r2SCAN ΔSCF on r2SCAN+rVV10 geometries predicts that a surface O atom (bonded to H and 2 La, and to In of the adsorbate; donating an H bond to O; 0.2 Å above the adsorbate-free surface's top heavy atom) beside the adsorbed product of the step O-H* + InMe3 → O-InMe2* + CH4 on hydroxylated hexagonal La2O3(0001), with 10.0 OH per nm² (coverage 0.83 per nm²) (remark: its lab check passed, but had no case like this; one of several forms of this termination; the surface is metastable, as it has a lower form; the substrate's O line converged slowly; the product may have lower forms; a little less sure, as it converged slowly) has a core-level O 1s binding-energy shift (relative to the substrate's own line) of 2.34 eV and a final-state (screening) part of the O 1s shift (relative to the substrate's own line) of 1.07 eV.